Calculated properties

formula  symmetry  method  shear modulus [GPa]  Young's modulus [GPa]
La3MnN5  I4/mcm  r²SCAN  67  174